| Formula | Space group | Case | Method | Remark | Result |
|---|---|---|---|---|---|
| Rb₂KCu₃P₂ | R3̄m | - | PET-OMAD-S (machine-learned potential) | - | bulk modulus 25 GPa |
| YCuSe2 | P3m1 | (11-20) surface, 6.1 Å film | r2SCAN meta-GGA | - | calculated band gap 1.27 eV |
| ordered SnAs₀.₈P₀.₂ (100) | I4/mmm | 4.0 Å thick | r2SCAN meta-GGA | - | work function 5.21 eV |
| Ag₂SbS₃ (010) | Imm2 | 11.8 Å thick | HSE06 hybrid DFT | doubtful: it includes the strain energy of another functional's geometry | surface energy 0.16 J/m² |
| La2Sc4Ge3O2 | I4/mmm | (101) surface, 8.4 Å film | MACE-MPA-0 (machine-learned potential) | - | surface energy 1.08 J/m² |
| TiMnAl2 | P4/mmm | - | PET-OMat-S (machine-learned potential) | - | elastic constant C44 112.4 GPa; Poisson's ratio (Hill average) 0.233; longitudinal speed of sound in a polycrystal 7.018 km/s; transverse speed of sound in a polycrystal 4.141 km/s; elastic Debye temperature 557.8 K |
| Hf₅CuSb₃ | P6₃/mcm | - | HISS | - | density of states within about 0.4 eV of the Fermi level 0.407 states/eV per atom |
| BaScAuS3 | Cmcm | (110) surface, 7.6 Å film | HISS | - | ionization potential 5.88 eV |
| Hf2V2SiGe | Cmcm | - | SOGGA | doubtful: it includes the strain energy of another functional's geometry | energy of formation -0.75 eV per atom |
| Y₄TaN₅ (110) | I4 | 10.5 Å thick | r2SCAN meta-GGA | - | mean distance to the nearest neighbour 2.210 Å; distance between the film's outermost nuclei 9.400 Å; shortest distance between two atoms 1.992 Å |
| AgBi₂S₃Cl | P2₁/m | - | DFT (PBEsol) | - | energy of formation -0.47 eV per atom |
| PtPdSi | Pnma | neutral Pd vacancy, 24-atom cell | r2SCAN meta-GGA | - | mean outward shift of the defect site's first shell of neighbours -0.019 Å; largest shift of a host atom 0.099 Å |